Calculated properties

La2FeAlO6 (P4/mmm) was studied in r2SCAN (remark: doubtful), where its highest spin moment of any atom equals 2.355 Bohr magnetons. LaNdH6 (R-3m) (-2% uniaxial strain along [11-20]) was studied in PBE, where its highest spin moment of any atom equals 2.929 Bohr magnetons, its strain energy per atom equals 1.481 meV/atom and its σ$_{uniaxial}$ (tensile > 0) equals -2.173 GPa. Within PBE, CaLaNi2O6 (Fm-3m) is found to have a highest spin moment of any atom of 0.298 Bohr magnetons. Measurements on BiFeO3 (R3c) at ambient pressure find an ordered moment of 3.75 μB (for Fe). Within HSE06, T-phase BiFeO$_3$ (under 2 GPa pressure) is found to have a highest spin moment of any atom of 4.080 Bohr magnetons. Within r2SCAN, barium chromium oxide (Ba$_4$CrO$_6$) (R-3c, No. 167) is found to have a highest spin moment of any atom of 2.110 Bohr magnetons. sodium manganese hydride (NaMnH$_3$) (Pm-3m, No. 221) was studied in LDA (VWN) (remark: not the ground state), where its highest spin moment of any atom equals 3.644 Bohr magnetons. Experimentally, NaCrSe2 (R-3m) has an ordered moment of 2.3 μB (for Cr, neutron diffraction). Within LDA, sodium chromium selenide (NaCrSe$_2$) (R-3m, No. 166) is found to have a highest spin moment of any atom of 3.315 Bohr magnetons. Experiment gives Mn3Ge (P63/mmc) an ordered moment of 2.4 μB (D0_19, for Mn, 77 K, composition Mn3.4Ge). manganese germanide (Mn$_3$Ge) (P6$_3$/mmc, No. 194) was studied in PBEsol, where its highest spin moment of any atom equals 1.518 Bohr magnetons. lead manganese sulfide (PbMnS$_3$) (P6$_3$mc, No. 186) was studied in r2SCAN, where its highest spin moment of any atom equals 3.075 Bohr magnetons. Within r2SCAN, rubidium chromium tungsten oxide (Rb$_2$CrW$_5$O$_{18}$) (Cmmm, No. 65) is found to have a highest spin moment of any atom of 1.980 Bohr magnetons. Within PBE+U, lithium manganese fluoride (LiMnF$_5$) (C2/c, No. 15) is found to have a highest spin moment of any atom of 2.920 Bohr magnetons. intermetallic EuNi$_2$Al$_3$ (Cmcm, No. 63) was studied in PBE+U, where its highest spin moment of any atom equals 6.730 Bohr magnetons. Within PBE, VSi$_3$C$_4$ (P3m1, No. 156) (cell parameters taken from ZrSi$_3$C$_4$) is found to have a highest spin moment of any atom of 0.799 Bohr magnetons. Cd₂MnWO₆ (Fm-3m, no. 225) was studied in r2SCAN, where its highest spin moment of any atom equals 4.150 Bohr magnetons. Within PBE, Lu$_2$Mn$_3$B$_2$P$_4$ (Cmmm, No. 65) is found to have a highest spin moment of any atom of 2.450 Bohr magnetons. Within r2SCAN, BiFeAl₂O₆ (R3, no. 146) (remark: not the ground state) is found to have a highest spin moment of any atom of 3.912 Bohr magnetons. Within PBE, intermetallic PrMnCo (Ima2, No. 46) is found to have a highest spin moment of any atom of 2.541 Bohr magnetons. Within PW91, vanadium fluoride (VF$_2$) (P4$_2$/mnm, No. 136) is found to have a highest spin moment of any atom of 2.600 Bohr magnetons. cesium lithium manganese fluoride (Cs$_2$LiMn$_3$F$_{12}$) (R-3m, No. 166) was studied in r2SCAN, where its highest spin moment of any atom equals 3.740 Bohr magnetons. intermetallic Ti$_8$Co$_7$Al$_{15}$ (Imm2, No. 44) was studied in PBE, where its highest spin moment of any atom equals 0.000 Bohr magnetons. An atomically thin sheet of chromium bromide (CrBr$_3$) was studied in SCAN, where its highest spin moment of any atom equals 2.953 Bohr magnetons. Within optB86b-vdW+U, spinel MnTi$_2$O$_4$ is found to have a highest spin moment of any atom of 4.484 Bohr magnetons. Within r2SCAN, Na4Co2O5 (P21/c) is found to have a highest spin moment of any atom of 2.780 Bohr magnetons. Li3Ni3OF7 (R3m) was studied in PBE+U, where its highest spin moment of any atom equals 1.810 Bohr magnetons.